Calculated properties

ZrCoNi₂ intermetallic [P4/mmm, tetragonal] by r²SCAN + SOC => MAE per unit volume 0.16 MJ/m³, E_MCA 0.050 meV per magnetic atom
Ba₂TaVO₆ (barium tantalum vanadium oxide) [I4/mmm, tetragonal] by r²SCAN + SOC => MAE per unit volume -0.43 MJ/m³, E_MCA -0.36 meV per magnetic atom
TiMn [Pm-3m] by r²SCAN + SOC => MAE per unit volume -0.039 MJ/m³, E_MCA -0.0068 meV per magnetic atom
ScFeBC [P4/nmm, tetragonal] by r²SCAN + SOC => MAE per unit volume -0.52 MJ/m³, E_MCA -0.14 meV per magnetic atom
Mn₂Pt₉Au intermetallic [P4/mmm, tetragonal] by r²SCAN + SOC => MAE per unit volume -0.12 MJ/m³, E_MCA -0.068 meV per magnetic atom
Co₂CuGa₃ intermetallic [P4/mmm, tetragonal] by r²SCAN + SOC => MAE per unit volume -0.019 MJ/m³, E_MCA -0.0044 meV per magnetic atom
Y₂Co₂Cu intermetallic [Immm, orthorhombic] by r²SCAN + SOC => MAE per unit volume 0.067 MJ/m³, E_MCA 0.019 meV per magnetic atom
NiRhS4 [P21/c] by r²SCAN + SOC => MAE per unit volume 0.18 MJ/m³, E_MCA 0.10 meV per magnetic atom
MoCoP (molybdenum cobalt phosphide) [P-62m, hexagonal] by r²SCAN + SOC => MAE per unit volume -0.051 MJ/m³, E_MCA -0.011 meV per magnetic atom
Co₂Zn intermetallic [I4/mmm, tetragonal] by r²SCAN + SOC => MAE per unit volume -2.25 MJ/m³, E_MCA -0.25 meV per magnetic atom
Sc4CoPt3 [Pmmm] by r²SCAN + SOC => MAE per unit volume 0.19 MJ/m³, E_MCA 0.17 meV per magnetic atom
Sc₃VNi₁₂ intermetallic [P4/mmm, tetragonal] by r²SCAN + SOC => MAE per unit volume 0.045 MJ/m³, E_MCA 0.011 meV per magnetic atom
Sr2CoIr2 [Immm] by r²SCAN + SOC => MAE per unit volume 1.99 MJ/m³, E_MCA 1.4 meV per magnetic atom
V₅Mo₄Fe intermetallic [P4/mmm, tetragonal] by r²SCAN + SOC => MAE per unit volume -0.18 MJ/m³, E_MCA -0.054 meV per magnetic atom
Ti₅Co₃ intermetallic [P4/mmm, tetragonal] by r²SCAN + SOC => MAE per unit volume -0.099 MJ/m³, E_MCA -0.023 meV per magnetic atom
Co₂NiZn intermetallic [P4mm, tetragonal] by r²SCAN + SOC => MAE per unit volume -0.66 MJ/m³, E_MCA -0.062 meV per magnetic atom
Tl₂Cr₃S₆ (thallium chromium sulfide) [C2/m, monoclinic] by r²SCAN + SOC => MAE per unit volume 0.0077 MJ/m³, E_MCA 0.0037 meV per magnetic atom
Cs₄CrS₄ (cesium chromium sulfide) [P4₂/nmc, tetragonal] by r²SCAN + SOC => MAE per unit volume -0.0074 MJ/m³, E_MCA -0.015 meV per magnetic atom
Fe₃NiPt₁₂ intermetallic [P4/mmm, tetragonal] by r²SCAN + SOC => MAE per unit volume -1.45 MJ/m³, E_MCA -0.53 meV per magnetic atom
RbEuSb [P4/nmm] by r²SCAN + SOC => MAE per unit volume 0.32 MJ/m³, E_MCA 0.25 meV per magnetic atom
Li₃GdP₂ (lithium gadolinium phosphide) [P-3m1, trigonal] by r²SCAN + SOC => MAE per unit volume -0.62 MJ/m³, E_MCA -0.38 meV per magnetic atom
CrRh3 [Pmmn] by r²SCAN + SOC => MAE per unit volume 0.44 MJ/m³, E_MCA 0.15 meV per magnetic atom
Mn₃FePd₁₂ intermetallic [P4/mmm, tetragonal] by r²SCAN + SOC => MAE per unit volume -0.018 MJ/m³, E_MCA -0.0067 meV per magnetic atom
Na₄MnIn₃Se₈ (sodium manganese indium selenide) [R-3m, rhombohedral] by r²SCAN + SOC => MAE per unit volume -0.025 MJ/m³, E_MCA -0.059 meV per magnetic atom